Calculated properties

Al$_{3}$CuRu in I4mm, $\mathrm{Ru_{Cu}}^{0}$, 25-atom cell, from the pure elements by GGA-PBEsol => formation energy -1.50 eV
ZnCd$_{4}$Te$_{5}$ in I$\bar{4}$, $\mathrm{Zn_{i}}^{0}$, 30-atom cell, from the pure elements by HSE (remark: doubtful: it includes the strain energy of another functional's geometry) => formation energy 2.06 eV